| compound | symmetry | case | theory | remark | result | experiment |
|---|---|---|---|---|---|---|
| WPtGe | Pnma | - | PBEsol | - | volume 15.0 Å³/atom | - |
| cubic GeTe | - | - | r2SCAN | - | lattice constant a 5.977 Å; density 6.229 g/cm³; mean distance to the nearest neighbour 2.988 Å; shortest distance from Ge to its first shell of neighbours 2.988 Å; longest distance from Ge to its first shell of neighbours 2.988 Å | a = 6.01 Å (β, rock-salt, high-temperature phase, stable above 630-700 K), density 6.14 g/cm³ (halite) |
| LaYTa₂O₈ | C2 | - | r2SCAN | - | volume 13.1 Å³/atom | - |
| PtTa₂S₂Se₄ | P3m1 | - | rev-vdW-DF2 | - | formation energy -0.50 eV/atom | - |
| NiCo₂ | Fd-3m | on the lattice of RhCo2 | PBEsol | - | elastic constant C44 76.82 GPa; largest spin moment on one atom 1.754 μB; Poisson's ratio (Hill average) 0.313; longitudinal speed of sound in a polycrystal 5.389 km/s; transverse speed of sound in a polycrystal 2.813 km/s; elastic Debye temperature 412.7 K | - |
| La₃NbO₇ | Cmcm | - | HSE06+BSE | doubtful | binding energy of the lowest direct exciton 0.709 eV; energy of the lowest bright exciton 4.102 eV; refractive index at 589 nm with excitons 2.249 | - |
| RuCo₂IrRh₂Al₆ | Pmm2 | Pmm2 order with 50% unlike pairs | HSE06 | - | calculated band gap 0.00 eV | - |
| NaLiMoO₄ | I-4 | - | evGW0@r2SCAN | - | calculated band gap 7.85 eV | - |
| Y₆AgIn₅ | Cmmm | +0.8% uniaxial strain along [001] | r2SCAN | - | density of states within about 0.4 eV of the Fermi level 0.573 states/eV per atom | - |
| Lu3Fe4Ge4 | Immm | - | PBE | - | lattice constant a 4.084 Å; lattice constant b 6.771 Å; lattice constant c 13.21 Å | - |
| InGaCuO₄ | R3m | - | r2SCAN+D3(BJ) | - | formation energy -1.57 eV/atom | - |
| YAgS₂ | C2/m | - | HSE06 | - | calculated band gap 3.07 eV | - |
| CsMoSO6 | P312 | - | LAK | - | net magnetic moment 0.11 μB/atom | - |
| LaAlTiO₅ | C2/c | +3% biaxial strain in the (001) plane | B3PW91 | - | calculated smallest direct gap 5.603 eV | - |
| MgZn3Se2Te2 | Cmm2 | - | r2SCAN0 | - | onset of strong absorption (10 per μm) 4.255 eV; reflectance at 589 nm 17.68 %; refractive index at 589 nm 2.451; refractive index at 193 nm 3.321; extinction coefficient at 193 nm 1.808 | - |
| NpRh₂Ge₂ | I4/mmm | +1.5% biaxial strain in the (110) plane, other dimensions held | HSE06 | - | net magnetic moment 0.85 μB/atom | - |